Q: What does rev-vdW-DF2 give for the band of the symmetric Si-H stretch of SiH3 bonded to Ge (one mode per cell) at the reacting site after the step SiH4(g) → SiH3* + H* (at two bonded surface atoms (bare Ge and bare Ge)) on Ge(110) with adsorbed H covering the rest of the surface (1.4 nm² cell) (remark: not checked against measurements; the product may have lower forms)?
A: The infrared intensity (per cell, field normal to the surface) is 31 km/mol.

Q: What does r²SCAN on r²SCAN+rVV10 geometries give for a C atom (bonded to 3 H and N; one of 6 alike) of intact adsorbed ZrCp(NMe2)3 on clean (111) surface of iridium (coverage 0.98 per nm²) (remark: at best metastable, as a reacted form is lower)?
A: The Bader charge of C (ground state) is 0.29 e, the Bader charge of C (with the core hole, counting its charge) is -0.80 e and the adsorbate's gain of Bader electrons with the core hole (which overstates the charge transfer) is 0.58.